DFT results

r2SCAN with HSE06's shift predicts that amorphous tantalum barium strontium oxide (Ba/(Ta+Ba+Sr) = 0.3, Sr/(Ta+Ba+Sr) = 0.08) (remark: a learned potential made the glass) has a theoretical optical gap E_opt from Tauc extrapolation of 4.90 eV and a real part of the refractive index at 633 nm of 1.940.
r2SCAN+rVV10 gives amorphous Si94C6 at 2.259 g/cm³ (remark: a learned potential made the glass) a Young's modulus (Y) of 116 GPa, an avg. bond length of 2.329 angstrom, a ΔE_form of 0.293 eV per atom and a P of -2.7 GPa.
r2SCAN+rVV10 predicts that a-Te-Ge-Sb (15 at.% Ge and 13 at.% Sb, balance Te) (remark: a learned potential made the glass) has a dens. of 5.630 g/cm3, a Young's modulus (Y) of 21.4 GPa, a CN_avg of 2.61 and a ΔE_form of 0.0501 eV per atom.
r2SCAN with HSE06's shift gives amorphous aluminum titanium zirconium oxide (Ti/(Al+Ti+Zr) = 0.29, Zr/(Al+Ti+Zr) = 0.12) (remark: a learned potential made the glass) a theoretical optical gap E_opt from Tauc extrapolation of 4.20 eV and a real part of the refractive index at 633 nm of 1.987.
r2SCAN meta-GGA gives Fe-Si-B metallic glass (17 at.% Si and 14 at.% B, balance Fe) (remark: a learned potential made the glass) a dens. of 6.829 g/cm3, a CN_avg of 12.0, an avg. bond length of 2.492 angstrom and a ΔE_form of -0.0643 eV per atom.
r2SCAN with HSE06's shift predicts that a-Se-Ge-Te (33 at.% Ge and 30 at.% Te, balance Se) (remark: a learned potential made the glass) has a real part of the refractive index at 1550 nm of 3.194.
r2SCAN+rVV10 gives amorphous Ge31Sb27Te42 (remark: a learned potential made the glass) a dens. of 5.741 g/cm3, a Young's modulus (Y) of 28.8 GPa, a CN_avg of 2.99, an avg. bond length of 2.755 angstrom and a ΔE_form of 0.0671 eV per atom.
r2SCAN+rVV10 gives a-SiAlON (29.8 at.% Si, 9.9 at.% Al, 32 at.% O and 28.3 at.% N) (remark: a learned potential made the glass) a dens. of 2.831 g/cm3, a Young's modulus (Y) of 169 GPa, an average cation CN of 4.03, an avg. bond length of 1.725 angstrom and a ΔE_form of -2.04 eV per atom.